Simulation summary

Calculations on a two-dimensional (2D) nanosheet of ordered ReS0.5Se0.5Te in P-1 (1-layer) with HSE06+D3(BJ) yield an EA of 3.77 eV.
With HISS, we obtain for a sheet of Re2SSe3 in P-1 (2 layers) an EA of 4.00 eV.
With PBEsol, we obtain for the (11-20) surface of ordered In0.4Al0.6P0.6Sb0.4 in R3m (d_slab = 8.3 Å) an EA of 4.19 eV.
Calculations on the (1 0 0) surface of Cs2NiCl5 in I4mm (d_slab = 10.8 Å) with PBEsol yield an EA of 5.56 eV.
Calculations on the (1 0 0) surface of MgPb4S4Se in Imm2 (d_slab = 8.1 Å) with mBEEF yield an EA of 3.16 eV.
With PBEsol, we obtain for the (11-20) surface of YbAl2Si2 in P-3m1 (d_slab = 4.1 Å) an EA of 4.01 eV.
Calculations on the (10-11) surface of KNbO3 in R-3 (d_slab = 9.1 Å) with rev-vdW-DF2 yield an EA of 2.09 eV.
Calculations on the (10-10) surface of 2H-AgAlO2 (d_slab = 5.0 Å) with HISS yield an EA of 2.95 eV.
Calculations on the (0 1 0) surface of Sn2BiSbTe5 in Cm (d_slab = 6.2 Å) with TM yield an EA of 3.59 eV.
With PBEsol+D3, we obtain for the (100) surface of InAl2Sb3 in C2 (20.0 Å film) an EA of 3.86 eV.
Calculations on a sheet of NaTaOCl4 with HSE06 yield an EA of 4.69 eV.
Calculations on the (1 0 0) surface of LaSeCl in Pnma (d_slab = 7.5 Å) with r2SCAN+SOC yield an EA of 3.88 eV.